[r2SCAN] orthorhombic CdBeO₂ (Pna2₁): mean Bader basin volume (Cd) = 14.8 Å³, mean Bader basin volume (Be) = 1.4 Å³, mean Bader basin volume (O) = 12.9 Å³
[r2SCAN+U] KGdCu2F8 (I422): mean Bader basin volume (K) = 17.2 Å³, mean Bader basin volume (Gd) = 13.7 Å³, mean Bader basin volume (Cu) = 10.9 Å³, mean Bader basin volume (F) = 14.0 Å³
[r2SCAN] LaPd5 (P6/mmm): mean Bader basin volume (La) = 21.0 Å³, mean Bader basin volume (Pd) = 17.9 Å³
[r2SCAN] hexagonal gadolinium trihydride (P-3c1): mean Bader basin volume (Gd) = 15.8 Å³, mean Bader basin volume (H) = 8.1 Å³
[r2SCAN] hexagonal NbMnB (P-62m): mean Bader basin volume (Nb) = 11.9 Å³, mean Bader basin volume (Mn) = 10.8 Å³, mean Bader basin volume (B) = 10.3 Å³
[r2SCAN] YPtF7 (P21/c): mean Bader basin volume (Y) = 11.8 Å³, mean Bader basin volume (Pt) = 12.1 Å³, mean Bader basin volume (F) = 14.0 Å³
[r2SCAN+U] LiVSi₂O₆ clinopyroxene (C2/c): mean Bader basin volume (Li) = 3.4 Å³, mean Bader basin volume (V) = 7.9 Å³, mean Bader basin volume (Si) = 2.7 Å³, mean Bader basin volume (O) = 14.5 Å³
[r2SCAN+rVV10] triclinic C₁₈H₁₇N₃ (P-1): mean Bader basin volume (C) = 9.7 Å³, mean Bader basin volume (H) = 6.6 Å³, mean Bader basin volume (N) = 20.9 Å³
[r2SCAN] Y3Cu4Ge2Si2 (Immm): mean Bader basin volume (Y) = 14.9 Å³, mean Bader basin volume (Cu) = 14.9 Å³, mean Bader basin volume (Ge) = 20.4 Å³, mean Bader basin volume (Si) = 21.9 Å³
[r2SCAN] orthorhombic YMg₅Ni₂ (Immm): mean Bader basin volume (Y) = 18.9 Å³, mean Bader basin volume (Mg) = 10.0 Å³, mean Bader basin volume (Ni) = 44.5 Å³
[r2SCAN] rhombohedral SrPdGa₂ (R-3m): mean Bader basin volume (Sr) = 21.0 Å³, mean Bader basin volume (Pd) = 25.3 Å³, mean Bader basin volume (Ga) = 22.1 Å³
[r2SCAN+rVV10] hexagonal K₆WP₄ (P6₃mc): mean Bader basin volume (K) = 23.1 Å³, mean Bader basin volume (W) = 17.9 Å³, mean Bader basin volume (P) = 42.9 Å³